{"compound": "gas-phase dissociative electron attachment e⁻ + NsBu2 → CH3CH2CH(CH3)N + CH3CHCH2CH3⁻", "system": "parent molecule: di-sec-butylaminyl radical", "method": "r²SCAN-D4//ωB97X-D3(BJ)", "remark": "not checked against measurements", "thermochemical threshold energy at 0 K [eV]": 3.23}
{"compound": "6-atom Ir cluster on single-layer hexagonal BN", "system": "lowest form found, unreacted with the surface", "method": "r²SCAN+rVV10", "remark": "this method missed its lab check", "binding energy per atom against isolated adatoms (positive if bound) [eV]": 3.28, "energy to detach one atom as an isolated adatom [eV]": 5.04, "energy per atom relative to the bulk metal [eV]": 3.24, "binding energy per atom against free atoms (positive if bound) [eV]": 4.34, "energy to split into adsorbed clusters of 4 and 2 atoms [eV]": 5.47, "energy to split into adsorbed clusters of 3 and 3 atoms [eV]": 5.91}
{"compound": "a-InGaZnO (In:Ga:Zn = 3:1:2)", "system": "O atom (bonded to 2 In and 1 Ga at 1.87 to 2.17 Å), defect-free, quenched sample 4", "method": "r²SCAN with semicore states", "remark": "such values missed their lab check; a learned potential made the glass", "quadrupole coupling C_Q of ¹⁷O [MHz]": 5.53}
{"compound": "wz-GaN:Ca,Ge with 8.33% Ca and 8.33% Ge as percentages of all cation sites", "system": "stress-free, one quasi-random Ga40Ca4Ge4N48 cell, uniform polarization reversal through the layered hexagonal structure", "method": "r²SCAN+rVV10", "remark": "not checked against measurements", "switching barrier [meV per formula unit]": 421.7, "energy of the reversed state relative to the start, with the dopants left in place [meV per formula unit]": 2.7, "spontaneous polarization (half the charge switched along c) [μC/cm²]": 130.9}
{"compound": "Si–O bond-breaking reaction of the SiO2 model cluster SiF3-OSiH3 with HO2⁻ (O–O bond retained) in water", "system": "3 further explicit waters, etchant at 1 mol/L, associative path", "method": "ωB97M-V/SMD//B3LYP-D4", "remark": "this method missed its lab check", "Gibbs energy of the fourth transition state relative to the separated reactants (3 H transfers, 25 °C) [kJ/mol]": -11.8, "Gibbs energy of the fourth intermediate relative to the separated reactants (adduct, 25 °C) [kJ/mol]": -27.9, "Gibbs energy of the product complex relative to the separated reactants (25 °C) [kJ/mol]": -46.5}
{"compound": "the gas-phase dissociative electron attachment e⁻ + LaCp2 → LaCp + Cp⁻", "method": "r²SCAN-D4//ωB97X-D3(BJ)", "remark": "not checked against measurements; a ground state's spin is unsure", "thermochemical threshold energy at 0 K [eV]": 2.38}
{"compound": "baddeleyite-type hafnium dioxide", "system": "point defect Ru_i, charge +2, spin 1, about Ci symmetry, nucleus: O with 4 Hf at 2.18 to 2.29 Å, 2.64 Å from the atom with the most spin, mean of 2 alike", "method": "r²SCAN on HSE06 geometries", "remark": "the ground state is unsure; the sign means little, as η is near 1", "quadrupole coupling eQVzz/h of ¹⁷O [MHz]": 1.31}
{"compound": "aqueous [Sn(C6H4O2)(OH)2(H2O)2]", "system": "octahedral, singlet, ligand bound by 2 phenolic O; ligand, in any protonation state: catecholate", "method": "B3LYP-D4/C-PCM with 12 explicit outer waters", "mean bond length from Sn to the ligand's phenolic O [Å]": 2.083, "mean bond length from Sn to hydroxide [Å]": 2.038, "mean bond length from Sn to water [Å]": 2.172, "number of hydrogen bonds donated to the outer waters": 6, "number of hydrogen bonds accepted from the outer waters": 7}
{"compound": "otherwise H-covered Si(001)-2×1", "system": "band of the antisymmetric Si-Cl stretch of Cl bonded to Si (one mode per cell) at the reacting site after the step SiCl2(g) → SiCl2* (at the two atoms of one dimer (bare Ge and bare Ge)), 2.4 nm² cell", "method": "DFT-PBEsol", "remark": "the product may have lower forms", "mean length of the stretching bonds [Å]": 2.058}
{"compound": "cleavage of the NF–Cl bond in gas-phase NFCl", "method": "CCSD(T)//ωB97X-D3(BJ)", "remark": "not checked against measurements", "bond dissociation energy at 0 K [eV]": 1.94}
{"compound": "clean (110) surface of molybdenum", "system": "reaction [C4H9S]* + Mo(NMe2)4 → NMe2* + [C4H9S]Mo(NMe2)3 (Mo(NMe2)4 = tetrakis(dimethylamido)molybdenum) at a full inhibitor layer of butanethiol (bound by BuSH → C4H9S* + ½ H2; 5.9 per nm²), less one molecule per cell,, 1.54 nm² cell", "method": "r²SCAN+rVV10", "remark": "not checked against measurements; from a constrained structure, not a true saddle; its electronic state is in doubt", "transition-state energy (relative to the separated reactants) [eV]": 5.86, "activation barrier (from the adsorbed state) [eV]": 6.38}
{"compound": "single-layer Ga2S3 with an α-In2Se3-type structure", "system": "at +1% biaxial strain, relaxed from a polar start, fourfold metal below and sixfold above", "method": "DFT-r2SCAN", "remark": "not checked against measurements", "valence band maximum relative to the vacuum above [eV]": -7.215, "conduction band minimum relative to the vacuum above [eV]": -5.078}
{"compound": "amorphous SiO2 with a surface fluorine density of 4.1 nm⁻²", "system": "C atom (in C3H6O; bonded to 3 H and C; C-C 1.51 Å) of reacted acetone (inserted into a surface Si-O bond), coverage 0.69 per nm²", "method": "PBEsol ΔSCF on r²SCAN+rVV10 geometries", "remark": "its lab check passed, but had no case like this; one small patch, and a learned potential made the glass; the surface is metastable, as it has a lower form; other products may be lower", "core-level C 1s binding energy (from the vacuum level of the adsorbate-free surface, calibrated to one measured line) [eV]": 290.43}
{"compound": "clean (111) surface of platinum", "system": "reaction [C6H15O3Si]* + MoO2Cl2 → Cl* + [C6H15O3Si]MoO2Cl* at a full inhibitor layer of trimethoxy(propyl)silane (bound by Si(nPr)(OMe)3 → SiC6H15O3* + ½ H2; 1.8 per nm²), 1.67 nm² cell, gas at 10 Pa", "method": "transition-state theory on rev-vdW-DF2//r²SCAN+rVV10", "remark": "not checked against measurements; from a constrained structure, not a true saddle; the product can fall back, so it assumes a further step that takes 1 s; the top may be a constrained point on the way into the layer; with estimated vibrations", "log10 of the net rate per site in s⁻¹, ignoring competing reactions (250 °C)": -8.2, "log10 of the net rate per site in s⁻¹, ignoring competing reactions (400 °C)": -9.3, "log10 of the net rate per site in s⁻¹, ignoring competing reactions (550 °C)": -9.9}
{"compound": "Cu", "space_group": "Fm-3m", "system": "Ti-O pair (Ti on Cu's site and interstitial O), 108-site supercell", "method": "PBEsol on rescaled r²SCAN geometries", "remark": "not checked against measurements", "binding energy (of the most stable configuration found, positive if they attract) [eV]": 1.311}
{"compound": "[Ti(NH3)(H2O)5]3+ (solvent: water)", "system": "octahedral, doublet", "method": "ωB97M-V/SMD//B3LYP-D4 with 12 explicit outer waters", "total intrinsic atomic orbital charge on the outer waters [e]": 0.78}
{"compound": "gas-phase reaction HfCl4 + SiH3NHSiH3 → Hf(N(SiH3)2)Cl3 + HCl", "system": "second reactant: a molecular model of an imide bridge; surface modeled: silicon nitride", "method": "r²SCAN-D4//ωB97X-D3(BJ)", "remark": "not checked against measurements", "reaction enthalpy at 298 K [kJ/mol]": 58.7}
{"compound": "N at the Σ5 (310)[001] symmetric tilt grain boundary in fcc Rh", "system": "interstitial, 4.38 solute atoms per nm²", "method": "LAK + Landauer transport", "remark": "the same calculation in r2SCAN missed its lab check on pure metals' clean boundaries; may not be converged", "specific resistance added to the clean boundary's [fΩ m²]": 0.106, "specific resistance [fΩ m²]": 0.608, "mean electron reflection probability [%]": 59.1, "Landauer conductance per area [×10¹⁵ S/m²]": 0.9727}
{"compound": "InGaZnO4 (amorphous, low density, 4.75 g/cm³)", "system": "Ga atom (bonded to 4 O; 3.99 Å from the defect) at an O vacancy (charge +2; the missing O was bonded to 1 Ga and 2 Zn; nearest metals Ga at 2.5 Å, Zn at 2.8 Å, Zn at 2.9 Å, In at 3.0 Å and Ga at 3.7 Å)", "method": "DFT-r2SCAN", "remark": "not checked against measurements; a learned potential made the glass; without the cell's charged background, about 0.2 eV higher per unit of positive charge; with the core hole its sign may differ", "initial-state Ga 1s binding-energy shift (relative to its element's mean in the defect-free film) [eV]": 0.05, "initial-state Ga 1s binding-energy shift (relative to the same atom without the defect) [eV]": 0.01}
{"compound": "ZnEt2 adsorbed on 4H-SiC(0001), with one H on each top Si atom", "system": "coverage 0.64 per nm², intact", "method": "r²SCAN+rVV10", "deformation energy of the surface [eV]": 0.00, "deformation energy of the adsorbate [eV]": 0.00, "interaction energy of the deformed adsorbate and surface [eV]": -0.38, "nonlocal dispersion term of the adsorption energy [eV]": -0.30}
{"compound": "sinoite (disilicon dinitride oxide)", "system": "point defect V_N, net spin 0 μB at charge -1 and 1 μB at charge -2", "method": "DD-r²SCAN", "mass-weighted displacement ΔQ between the charge states (-1/-2) [amu^½ Å]": 1.48, "largest displacement of an atom between the charge states (-1/-2) [Å]": 0.11}
{"compound": "transfer of hfac from adsorbed SiOC(CF3)(CHC(CF3)(O)) to the Ru(0001) surface to leave an adsorbed Si atom", "system": "hfac: hexafluoroacetylacetonate", "method": "optB88-vdW//rev-vdW-DF2", "remark": "the same calculation in rev-vdW-DF2 missed its lab check", "activation barrier from the adsorbed reactant [eV]": 0.45}
{"compound": "bare TiSi2(001) in the C54 phase", "system": "reaction Ru(tmm)(CO)3 → Ru(CO)3* + tmm* (Ru(tmm)(CO)3 = tricarbonyl(trimethylenemethane)ruthenium) at a full inhibitor layer of aniline (bound by aniline → C6H6N* + H*; 4.5 per nm²), 1.57 nm² cell", "method": "optB88-vdW//r²SCAN+rVV10", "remark": "not checked against measurements; from a constrained structure, not a true saddle; the inhibitors move aside, over an unknown barrier; the slab has a lower form", "transition-state energy (relative to the separated reactants) [eV]": 3.42, "activation barrier (from the adsorbed state) [eV]": 3.94, "shift of the transition-state energy by the inhibitor (inhibited less uninhibited surface, each at its best site) [eV]": 5.85}
{"compound": "gas-phase dissociation MoO2(OMe)2⁻ → MoO2(OMe)⁻ + OCH3", "method": "ωB97M-V//ωB97X-D3(BJ)", "remark": "not checked against measurements", "dissociation energy at 0 K [eV]": 3.59}